DFT results

Compound  System  Functional  Remark  Nuclear quadrupole coupling constant C_Q of ¹⁷O [MHz]
amorphous InGaZnO4 of low density (5.53 g/cm³)  O atom (bonded to 2 In and 1 Zn; 3.53 Å from the defect) at an O vacancy (charge +2; the missing O was bonded to 2 In and 2 Ga; nearest metals In at 2.3 Å, Ga at 2.5 Å, In at 2.6 Å, Ga at 3.0 Å and Ga at 3.3 Å)  LAK on r²SCAN geometries  such values missed their lab check; a learned potential made the glass  4.91